Simulation summary

tetragonal HfPdIn2 (P4/mmm), neutral In-on-Pd antisite defect (In_Pd), 32-site supercell | r2SCAN | mean radial shift ⟨Δr⟩ of the defect's first neighbours (negative if inward): 0.117 Å | maximum displacement of a host atom from its unrelaxed position: 0.118 Å
SrBiO3 (R3), neutral Sr vacancy (site 2 of 2), 30-atom cell | r2SCAN | mean radial shift ⟨Δr⟩ of the defect's first neighbours (negative if inward): 0.182 Å | maximum displacement of a host atom from its unrelaxed position: 0.366 Å
monoclinic ScInZnSe3 (P21/m), neutral Se-site vacancy (V_Se) (next to 1 Sc and 3 Zn), 24-site supercell | r2SCAN | mean radial shift ⟨Δr⟩ of the defect's first neighbours (negative if inward): -0.183 Å | maximum displacement of a host atom from its unrelaxed position: 0.377 Å
tetragonal HfTiMoPd (P4mm), neutral Hf-on-Pd antisite defect (Hf_Pd), 32-site supercell | r2SCAN | mean radial shift ⟨Δr⟩ of the defect's first neighbours (negative if inward): 0.019 Å | maximum displacement of a host atom from its unrelaxed position: 0.116 Å
MgLa2Cu3Zn4 (P-4m2), neutral Cu vacancy (5-fold site), 30-atom cell | r2SCAN (remark: doubtful: the cells may differ in a second way, such as a distortion that only some of them made, so their differences needn't come from the stated change) | mean radial shift ⟨Δr⟩ of the defect's first neighbours (negative if inward): -0.057 Å | maximum displacement of a host atom from its unrelaxed position: 0.343 Å
monoclinic Mn4CrO8 (C2/m), neutral Mn-site vacancy (V_Mn) (site 1 of 3), 26-site supercell | r2SCAN (remark: not the ground state) | mean radial shift ⟨Δr⟩ of the defect's first neighbours (negative if inward): 0.197 Å | maximum displacement of a host atom from its unrelaxed position: 0.260 Å
trigonal Ti2TaMo3 (P3m1), neutral Mo-site vacancy (V_Mo) (next to 3 Mo, 3 Ta and 2 Ti), 36-site supercell | r2SCAN | mean radial shift ⟨Δr⟩ of the defect's first neighbours (negative if inward): -0.081 Å | maximum displacement of a host atom from its unrelaxed position: 0.217 Å
tetragonal Ta5AlSi2 (I4/mcm), neutral Ta-site vacancy (V_Ta) (11-fold site), 32-site supercell | r2SCAN | mean radial shift ⟨Δr⟩ of the defect's first neighbours (negative if inward): -0.036 Å | maximum displacement of a host atom from its unrelaxed position: 0.219 Å